Compound; Space group; Method; Average distance from Zn to its 16 nearest neighbors [Å]
Sc4Ni8Pt8ZnAu3; #42; r²SCAN; 2.967